{"compound": "Y2O2Se", "space_group": "P-3m1", "method": "DFT-r2SCAN", "K/μ": 1.75, "longitudinal sound velocity [km/s]": 6.13, "shear-wave speed c_s [km/s]": 3.49, "mean sound velocity v_m [km/s]": 3.88, "Θ_D [K]": 447, "κ_L,min [W/(m·K)]": 1.1}